r²SCAN+rVV10 run on adsorbate-free Pt(111), Cl atom (bonded to 3 Pt of the surface) of reacted SiMe3Cl (split into C3H9Si (on Pt) and Cl (on Pt)), coverage 0.94 per nm² (remark: other products may be lower) finished: d_min(Cl_ads–Pt_surf) = 2.47 Å, longest adsorbate–surface Cl–Pt bond = 2.49 Å, vertical offset Δz from the highest non-H atom of the pre-adsorption surface = 1.8 Å